First-principles data

FeIr4Al5 (P4/mmm) was studied in DFT (r2SCAN), where its mean atoms-in-molecules (AIM) basin volume for Fe equals 17.7 Å^3, its mean atoms-in-molecules (AIM) basin volume for Ir equals 22.6 Å^3 and its mean atoms-in-molecules (AIM) basin volume for Al equals 4.4 Å^3.

SnMnK2I6 (R-3) was studied in r²SCAN+U+rVV10, where its mean atoms-in-molecules (AIM) basin volume for K equals 24.0 Å^3, its mean atoms-in-molecules (AIM) basin volume for Mn equals 13.8 Å^3, its mean atoms-in-molecules (AIM) basin volume for Sn equals 24.9 Å^3 and its mean atoms-in-molecules (AIM) basin volume for I equals 52.0 Å^3.

Within DFT (r2SCAN), Sc2Co5SnB2 (P4/mbm) is found to have a mean atoms-in-molecules (AIM) basin volume for Sc of 9.7 Å^3, a mean atoms-in-molecules (AIM) basin volume for Co of 12.7 Å^3, a mean atoms-in-molecules (AIM) basin volume for Sn of 17.5 Å^3 and a mean atoms-in-molecules (AIM) basin volume for B of 8.6 Å^3.

Within DFT (r2SCAN), CeHf3O8 (P-1) is found to have a mean atoms-in-molecules (AIM) basin volume for Ce of 14.8 Å^3, a mean atoms-in-molecules (AIM) basin volume for Hf of 10.0 Å^3 and a mean atoms-in-molecules (AIM) basin volume for O of 12.7 Å^3.

Rb2TiF8 (C2/m) was studied in DFT (r2SCAN), where its mean atoms-in-molecules (AIM) basin volume for Rb equals 27.5 Å^3, its mean atoms-in-molecules (AIM) basin volume for Ti equals 6.4 Å^3 and its mean atoms-in-molecules (AIM) basin volume for F equals 16.1 Å^3.

Hf4ON (P21/c) was studied in DFT (r2SCAN), where its mean atoms-in-molecules (AIM) basin volume for Hf equals 17.5 Å^3, its mean atoms-in-molecules (AIM) basin volume for O equals 10.1 Å^3 and its mean atoms-in-molecules (AIM) basin volume for N equals 11.5 Å^3.

Within DFT (r2SCAN), NiYSi (P-6m2) is found to have a mean atoms-in-molecules (AIM) basin volume for Y of 15.2 Å^3, a mean atoms-in-molecules (AIM) basin volume for Ni of 18.7 Å^3 and a mean atoms-in-molecules (AIM) basin volume for Si of 20.6 Å^3.

Within DFT (r2SCAN), SnIrBa4 (C2/c) is found to have a mean atoms-in-molecules (AIM) basin volume for Ba of 35.8 Å^3, a mean atoms-in-molecules (AIM) basin volume for Ir of 34.8 Å^3 and a mean atoms-in-molecules (AIM) basin volume for Sn of 61.5 Å^3.

Within DFT (r2SCAN), Ru3Nb2Sc (P4/mmm) is found to have a mean atoms-in-molecules (AIM) basin volume for Sc of 9.9 Å^3, a mean atoms-in-molecules (AIM) basin volume for Nb of 13.2 Å^3 and a mean atoms-in-molecules (AIM) basin volume for Ru of 19.8 Å^3.

Au2Pd4Nb (P1) was studied in DFT (r2SCAN), where its mean atoms-in-molecules (AIM) basin volume for Nb equals 12.7 Å^3, its mean atoms-in-molecules (AIM) basin volume for Pd equals 15.7 Å^3 and its mean atoms-in-molecules (AIM) basin volume for Au equals 17.8 Å^3.

MgInB2O6 (R-3) was studied in DFT (r2SCAN), where its mean atoms-in-molecules (AIM) basin volume for Mg equals 4.7 Å^3, its mean atoms-in-molecules (AIM) basin volume for In equals 11.3 Å^3, its mean atoms-in-molecules (AIM) basin volume for B equals 1.5 Å^3 and its mean atoms-in-molecules (AIM) basin volume for O equals 13.6 Å^3.

Ca2CuZn3Ga4 (P-4m2) was studied in DFT (r2SCAN), where its mean atoms-in-molecules (AIM) basin volume for Ca equals 14.3 Å^3, its mean atoms-in-molecules (AIM) basin volume for Cu equals 17.4 Å^3, its mean atoms-in-molecules (AIM) basin volume for Zn equals 18.8 Å^3 and its mean atoms-in-molecules (AIM) basin volume for Ga equals 20.6 Å^3.